Task: estimate the PBE result for TiNiCoAl in P4mm, #99.
Answer: orientationally averaged ρλ figure of merit 11.47 10⁻¹⁶ Ω m², resistivity–mean free path product in the basal plane 11.51 10⁻¹⁶ Ω m² and product of resistivity and electron mean free path along the c direction 11.37 10⁻¹⁶ Ω m²

Q: What does PBEsol give for RuCu₂Al in Fm3̄m, #225?
A: The orientationally averaged ρλ figure of merit is 9.760 10⁻¹⁶ Ω m².

Q: What does PBE give for hexagonal FeSe in P63/mmc?
A: The orientationally averaged ρλ figure of merit is 9.293 10⁻¹⁶ Ω m² and the product of resistivity and electron mean free path along the c direction is 6.653 10⁻¹⁶ Ω m².

Task: estimate the PBEsol result for CoAlNi in P3m1, #156.
Answer: orientationally averaged ρλ figure of merit 9.631 10⁻¹⁶ Ω m², resistivity–mean free path product in the basal plane 8.932 10⁻¹⁶ Ω m² and product of resistivity and electron mean free path along the c direction 11.42 10⁻¹⁶ Ω m²

Q: What does PBEsol give for NiCuAl in P3m1, #156?
A: The orientationally averaged ρλ figure of merit is 8.690 10⁻¹⁶ Ω m², the resistivity–mean free path product in the basal plane is 8.977 10⁻¹⁶ Ω m², the product of resistivity and electron mean free path along the c direction is 8.166 10⁻¹⁶ Ω m², the VRH Poisson's ratio is 0.328, the longitudinal wave velocity of the polycrystalline aggregate is 5.775 km s⁻¹ and the v_t (polycrystal) is 2.923 km s⁻¹.

Task: estimate the PBEsol result for NiMo in P4/mmm, #123.
Answer: orientationally averaged ρλ figure of merit 5.304 10⁻¹⁶ Ω m², resistivity–mean free path product in the basal plane 4.705 10⁻¹⁶ Ω m², product of resistivity and electron mean free path along the c direction 7.117 10⁻¹⁶ Ω m², VRH Poisson's ratio 0.329, longitudinal wave velocity of the polycrystalline aggregate 6.269 km s⁻¹ and v_t (polycrystal) 3.163 km s⁻¹

Task: estimate the PBEsol result for HfZrCrN₃ in I4mm, #107 (in the HfZrTiN₃ lattice).
Answer: orientationally averaged ρλ figure of merit 9.869 10⁻¹⁶ Ω m², resistivity–mean free path product in the basal plane 7.579 10⁻¹⁶ Ω m² and product of resistivity and electron mean free path along the c direction 24.94 10⁻¹⁶ Ω m²

Q: What does PBE give for WAlN₂ in P3m1, #156?
A: The orientationally averaged ρλ figure of merit is 12.02 10⁻¹⁶ Ω m², the resistivity–mean free path product in the basal plane is 16.27 10⁻¹⁶ Ω m², the product of resistivity and electron mean free path along the c direction is 7.899 10⁻¹⁶ Ω m², the VRH Poisson's ratio is 0.312, the longitudinal wave velocity of the polycrystalline aggregate is 6.570 km s⁻¹ and the v_t (polycrystal) is 3.434 km s⁻¹.

Q: What does PBEsol give for RuCuNb₂ in P4/mmm, #123?
A: The orientationally averaged ρλ figure of merit is 9.903 10⁻¹⁶ Ω m², the resistivity–mean free path product in the basal plane is 7.984 10⁻¹⁶ Ω m², the product of resistivity and electron mean free path along the c direction is 19.07 10⁻¹⁶ Ω m², the VRH Poisson's ratio is 0.382, the longitudinal wave velocity of the polycrystalline aggregate is 5.412 km s⁻¹ and the v_t (polycrystal) is 2.365 km s⁻¹.

Task: estimate the PBEsol result for TiWN in P3m1, #156.
Answer: orientationally averaged ρλ figure of merit 10.03 10⁻¹⁶ Ω m², resistivity–mean free path product in the basal plane 10.36 10⁻¹⁶ Ω m², product of resistivity and electron mean free path along the c direction 9.445 10⁻¹⁶ Ω m², VRH Poisson's ratio 0.277, longitudinal wave velocity of the polycrystalline aggregate 6.394 km s⁻¹ and v_t (polycrystal) 3.552 km s⁻¹

Q: What does PBEsol give for FeCo₂Pd in P6̄m2, #187?
A: The orientationally averaged ρλ figure of merit is 8.400 10⁻¹⁶ Ω m², the resistivity–mean free path product in the basal plane is 7.587 10⁻¹⁶ Ω m² and the product of resistivity and electron mean free path along the c direction is 10.70 10⁻¹⁶ Ω m².

Task: estimate the PBE result for CaCo2P2 in I4/mmm (on the lattice of LaCo2P2).
Answer: orientationally averaged ρλ figure of merit 12.57 10⁻¹⁶ Ω m², resistivity–mean free path product in the basal plane 10.65 10⁻¹⁶ Ω m² and product of resistivity and electron mean free path along the c direction 19.70 10⁻¹⁶ Ω m²

Q: What does PBEsol give for HfV₂N₃ in P3̄m1, #164 (in the HfZr₂N₃ lattice)?
A: The orientationally averaged ρλ figure of merit is 16.81 10⁻¹⁶ Ω m², the resistivity–mean free path product in the basal plane is 13.92 10⁻¹⁶ Ω m² and the product of resistivity and electron mean free path along the c direction is 28.75 10⁻¹⁶ Ω m².

Q: What does PBE give for ThCr2Si2-type LaCo₂P₂?
A: The orientationally averaged ρλ figure of merit is 13.60 10⁻¹⁶ Ω m², the resistivity–mean free path product in the basal plane is 13.62 10⁻¹⁶ Ω m² and the product of resistivity and electron mean free path along the c direction is 13.55 10⁻¹⁶ Ω m².